Computed values

At the DFT-HSE06 level, Ca3N2 (space group P-3m1) shows an assured hole density-of-states effective mass (HSE06) of 5.22 m_e.
At the DFT-HSE06 level, CoSb2-type RhP2 shows an assured hole density-of-states effective mass (HSE06) of 0.68 m_e.